DFT results

Calculations on ordered CoI1.5Cl0.5 (space group C2) with r²SCAN+rVV10 yield a formation energy of -0.44 eV per atom.
With r²SCAN+rVV10, we obtain for Al2PbS4 (space group I422) a volume of 22.9 Å³ per atom.
With PBE, we obtain for Na4Al3I13 (space group R3m) a computed least direct gap of 3.49 eV.
With r²SCAN+rVV10, we obtain for NaI·H2O (space group Pmma) a volume of 18.3 Å³ per atom.
Measurements on UB12 (face-centered cubic, Fm-3m) find a density of 5.82 g/cm³ (X-ray density). With PBE, we obtain for UB12 (space group P-3m1) a density of 5.90 g/cm³, an energy above competing phases of 119 meV/atom, a cohesive energy of 6.40 eV/atom and a states at Fermi level of 0.27 per eV per atom.
With r²SCAN+U, we obtain for HgNiO2 (space group R-3m) a net magnetic moment of 0.00 μB per atom.
With r2SCAN, we obtain for BaMgF4 (barium magnesium tetrafluoride) (space group Cmc21) a depth of the polar well of 7.6 meV per atom and a barrier to reversing the polarisation of 7.6 meV per atom.
With r²SCAN+U, we obtain for LiTl9Mn3F24 (space group P4/mmm) a formation energy of -2.35 eV per atom.